[r2SCAN+rVV10] ScAl2B6 (P6/mmm): bulk modulus = 198 GPa
[r²SCAN] NiOsSb4 (P2/m): bulk modulus = 109 GPa
[r2SCAN+rVV10] orthorhombic BiLa3Te2 (No. 65): shear modulus = 30 GPa, Young's modulus = 76 GPa
[r2SCAN+rVV10] SrBeSbH (P3m1), (11-22) surface: surface energy = 0.94 J/m2
[r²SCAN] triclinic SrAs2S4 (No. 1), (011) face: surface energy = 0.20 J/m2
[r²SCAN] monoclinic Mo2NbBaTe3 (No. 11): volume = 27.2 Å³/atom
[r2SCAN+rVV10] rhombohedral magnesium tin nitride (MgSnN2) (No. 166): net magnetic moment = 0.00 μB/atom
[r²SCAN] cubic AlGa12Y4 (No. 229), (111) face: adsorption energy of whole NH3 in r2SCAN = -1.16 eV
[r2SCAN+U] monoclinic MoCrSr2O6 (No. 12): net magnetic moment = 0.00 μB/atom
[r²SCAN] cubic hafnium (Hf) (No. 225), (110) face: surface energy = 1.90 J/m2
[r²SCAN] cubic Ga2V3C (No. 213): volume = 12.0 Å³/atom
[r²SCAN] monoclinic TlPd8Te2 (No. 12): net magnetic moment = 0.00 μB/atom
[HSE] cubic Pd2La2O7 (No. 227): calculated least direct gap = 2.53 eV, calculated band gap with spin-orbit coupling = 2.03 eV
[r²SCAN] monoclinic Ta2La5O12 (No. 12): bulk modulus = 142 GPa
[a hydrogen-like model (on r2SCAN+rVV10's band mass)] ZnIn2SnAs4 (I-42m), Ga on Sn's site (remark: a hydrogen-like estimate): defect's acceptor level by DD-RSH-CAM, above the valence-band top = 0.02 eV, defect's deepest level by DD-RSH-CAM, from the nearer band edge = 0.02 eV
[r2SCAN+U+rVV10] pseudobrookite-type cobalt dititanate, (110) face: surface energy = 1.07 J/m2
[r2SCAN+rVV10] tetragonal NiYBN (No. 129): shear modulus = 116 GPa, Young's modulus = 290 GPa
[r²SCAN] tetragonal BiLa3O2 (No. 139), neutral vacant La site (Va_{La}), La-rich conditions: formation energy = -0.19 eV
[r²SCAN] tetragonal Zr4HfC4 (No. 87): volume = 14.5 Å³/atom
[r²SCAN] trigonal Zn2CaP2 (No. 164): electronic permittivity by r2SCAN = 9.64
[r2SCAN+rVV10] cubic Sc3SbTe3 (No. 214), Si interstitial (Si_{i}) (remark: with one Sc atom pushed out of its site, with the framework broken): binding energy of one added Si atom = -1.82 eV
[r2SCAN+rVV10] orthorhombic Zn2CdO3 (No. 36): density = 6.20 g/cm³, energy above competing phases = 34 meV/atom, cohesive energy = 3.70 eV/atom
[the study of a defect (r2SCAN+rVV10, against HSE06's band edges)] orthorhombic AuErSrTe3 (No. 63), H interstitial (H_{i}): defect's formation energy in mid-gap, under the growth that favours it = 1.68 eV, formation energy of interstitial H⁺ at the valence-band top = 1.38 eV
[r²SCAN] tetragonal Co4Mn3Si (No. 139), (114) face: surface energy = 2.43 J/m2
[r²SCAN] La2MgNi9 (R3m) (remark: the magnetic order is undecided): largest atomic moment = 0.36 μB, magnetisation = 0.14 T, size of the spin polarisation at Fermi level = 48 %, lead of parallel spins over the best other order = 2 meV per magnetic atom
[r²SCAN] tetragonal SnThN (No. 129): density = 8.69 g/cm³, energy above competing phases = -98 meV/atom, cohesive energy = 6.03 eV/atom, states at Fermi level = 0.24 per eV per atom
[r2SCAN+rVV10] orthorhombic AgTlS (No. 62): volume = 22.2 Å³/atom
[r²SCAN] orthorhombic CuZr2Ge4 (No. 63), (171) face: surface energy = 1.45 J/m2
[r²SCAN] monoclinic ScBa5O6 (No. 12): formation energy = -2.81 eV/atom
[r²SCAN] corundum-type In2O3 (R-3c), (01-12) surface: surface energy = 1.32 J/m2
[r²SCAN] monoclinic GaCs3O3 (No. 14): binding energy of a hydrogen-like donor = 66.1 meV, orbital radius of a hydrogen-like donor = 10.5 Å, static permittivity that screens a point charge = 11.1
[r²SCAN] orthorhombic thorium sesquisulfide (Th2S3) (No. 62), (101) face: adsorption energy of O by r2SCAN = -3.25 eV, adsorption energy of OH by r2SCAN = -2.76 eV, adsorption energy of O less that of OH by r2SCAN = -0.48 eV